DFT results

Q: What does rev-vdW-DF2 give for a two-dimensional crystal of Mo1 S3 Se1 W1 (P2/m) (2-layer)?
A: The ionisation energy is 5.84 eV.

Task: estimate the HSEsol result for a (010)-oriented barium manganese tetrafluoride surface (Cmc21) (15.1 Å thick layer) (remark: not the ground state).
Answer: ionisation energy 5.71 eV

Task: estimate the hybrid DFT (HSE06) result for the (100) surface of Ag2Al2SSe3 (C2) (10.8 Å film).
Answer: ionisation energy 6.91 eV

Q: What does hybrid DFT (HSE06) give for a (110)-oriented Cd2 S1 Se1 surface (I-42d) (4.2 Å thick layer)?
A: The ionisation energy is 6.43 eV.

Task: estimate the DFT (PBEsol) result for the (010) surface of Mg2Cd2STe3 (Cm) (4.4 Å film).
Answer: ionisation energy 5.81 eV

Q: What does WC give for the (001) surface of SrPtH4 (strontium platinum hydride) (Immm) (14.0 Å thick layer)?
A: The ionisation energy is 6.00 eV.

Task: estimate the HSEsol+SOC result for the (110) surface of CaTi2WO8 (calcium titanium tungsten oxide) (C2/m) (14.1 Å thick layer).
Answer: ionisation energy 8.87 eV

Task: estimate the DFT (PBEsol) result for the (010) surface of NaLiTe (sodium lithium telluride) (Pnma) (11.4 Å thick layer).
Answer: ionisation energy 4.66 eV

Q: What does MS-B86bl give for a (001)-oriented Ge1 Si4 surface (I41/amd) (H-terminated 13.7 Å slab)?
A: The ionisation energy is 4.91 eV.

Task: estimate the hybrid DFT (HSE06) result for the (100) surface of Ga3Al2Sb5 (gallium aluminum antimonide) (C2) (9.7 Å thick layer).
Answer: ionisation energy 5.13 eV

Task: estimate the r²SCAN+rVV10 result for the (010) surface of MgZn3O4 (magnesium zinc oxide) (Cmcm) (7.8 Å thick layer).
Answer: ionisation energy 5.11 eV

Q: What does DFT (r2SCAN) give for the (11-20) surface of CaZrNi2Sb2 (calcium zirconium nickel antimonide) (R3m) (6.5 Å thick layer)?
A: The ionisation energy is 3.94 eV.

Q: What does hybrid DFT (HSE06) give for a (110)-oriented half-Heusler VRuSb surface (12.7 Å thick layer)?
A: The ionisation energy is 4.68 eV.

Q: What does DFT (PBEsol) give for a substitutional selenium impurity at the oxygen site in a sheet of At1 La1 O1 (1/8 substitution)?
A: The ionisation energy is 5.80 eV.

Q: What does DFT (PBEsol) give for the (110) surface of Ga2AlN3 (gallium aluminum nitride) (C2221) (8.5 Å thick layer)?
A: The ionisation energy is 5.78 eV.

Task: estimate the DFT (r2SCAN) result for the (10-10) surface of LiTl2TiCl6 (R-3) (8.0 Å film) (remark: doubtful: the smearing may have much effect on the result).
Answer: ionisation energy 4.73 eV